| Formula | System | Theory | Remark | Electron affinity (EA) [eV] |
|---|---|---|---|---|
| PbAt$_{2}$ | 2D sheet, bilayer, parallel stacking, At above subsurface At | SCAN+rVV10 | - | 3.9 |
| NbS$_{2}$H | 2D sheet, bilayer, 0° twist, S atop S | r²SCAN+rVV10 | - | 4.3 |
| Sc$_{2}$Se$_{3}$ | 2D sheet, bilayer, parallel stacking, Se above subsurface Se | rev-vdW-DF2 | - | 5.1 |
| SnZnO$_{3}$ | 2D sheet | HSE12s | doubtful | 6.0 |